DFT results

Zr(NMe2)4 adsorbed on hydroxylated monoclinic ZrO2(-111), with 4.5 bridging OH per nm², molecular adsorption, coverage 0.75 nm⁻² | r2SCAN+rVV10 (remark: a bond of the surface opens) | shortest N_ads–Zr_surf bond distance 2.41 angstrom | shortest Zr_ads–O_surf bond distance 2.19 angstrom | shortest H···N hydrogen-bond distance (surface O-H donor) 1.94 angstrom | largest change in d(Zr–N) from the free to the adsorbed molecule 0.280 angstrom | largest change in d(C–N) from the free to the adsorbed molecule 0.028 angstrom | largest change in d(C–H) from the free to the adsorbed molecule -0.012 angstrom